Calculated properties

## intact Hf-O bond near the interface of m-HfO<sub>2</sub>(001) on amorphous SiO<sub>2</sub>, 0.3 Å into the monoclinic HfO2 from interface 1, total charge 0, reaction: Hf-O + H2S → Hf-SH + H-O
r2SCAN + harmonic transition-state theory results
remark: one path at one site in one model; only H's modes are counted; no tunnelling; not checked against measurements
kinetic isotope effect on the forward rate, hydrogen over deuterium (at 125 °C): 2.7
kinetic isotope effect on the forward rate, hydrogen over deuterium (at 400 °C): 2.0
kinetic isotope effect on the reverse rate, hydrogen over deuterium (at 125 °C): 4.6
kinetic isotope effect on the reverse rate, hydrogen over deuterium (at 400 °C): 2.6